Computed values

| Compound | Space group | Case | Method | Result |
|---|---|---|---|---|
| MgZn3Ge2Si2N8 | P1 | - | HSE06@PBE | calculated electronic band gap 4.32 eV |
| CdCl2-type cobalt(II) chloride | - | sheet, 1 ML | PBEsol0 | CBM depth below vacuum 3.80 eV |
| Ni2GeSi | Pmc21 | (010) surface, 16.9 Å film | LDA | electronic DOS g(E$_F$) 0.456 states/eV per atom |
| TiP (titanium phosphide) | P6$_3$/mmc, #194 | (11-20) slab, 8.6 Å thick | PBEsol | work function 4.31 eV |
| ordered GaTe$_{0.25}$Se$_{0.75}$ | P2/m, #10 | - | HSE06@PBE | calculated E$_g$ (direct) 1.382 eV |
| A15 Mo$_3$Al | Pm-3n, #223 | neutral Mo monovacancy, supercell of 32 atoms, under molybdenum-rich conditions | SevenNet-l3i5 (machine-learned potential) | formation enthalpy 2.46 eV |
| PdNiSi$_2$ (100) | Pmn2$_1$, #31 | 8.5 Å thick | PBE | N(E) within ~0.2 eV of E$_F$ 0.407 states/eV per atom |
| Cs$_2$NaBr$_3$ (11-20) | P-3m1, #164 | 9.5 Å thick | PBEsol | CBM depth below vacuum 1.66 eV |